Simulation summary

1. MgInGaO4 (Imma), neutral In-on-Ga antisite, 28-atom cell: ωB97X theoretical widest band gap in the vicinity of the Fermi level 8.558 eV, theoretical gap between the highest occupied and lowest unoccupied levels 8.558 eV
2. AuNiPd$_2$(110) (P4/mmm), film thickness 5.9 Å: DFT-HSE06 maximum local spin moment 1.564 μ_B
3. Cd$_2$SSe (Pmmn): r²SCAN+D3(BJ)-ATM formation energy -0.73 eV/atom
4. VMoSe$_4$ (Pmma), substitutional Cl impurity at the Se site (next to 1 Mo and 2 V), Cl doping level: 12.5%: rVV10 DOS within ~0.4 eV of E$_F$ 0.407 states/eV per atom, cell spin magnetic moment 0.000 μ_B, maximum local spin moment 0.000 μ_B